[LAK on r2SCAN geometries] InGaZnO4 (amorphous), O atom (bonded to 2 Ga and 1 Zn; 3.71 Å from the defect) at an O vacancy (charge 0; the missing O was bonded to 2 Ga and 1 Zn; nearest metals Ga at 1.6 Å, Ga at 1.6 Å, Zn at 2.0 Å, Zn at 3.8 Å and In at 3.8 Å) (remark: such values missed their lab check; a learned potential made the glass): ¹⁷O C_Q = 4.49 MHz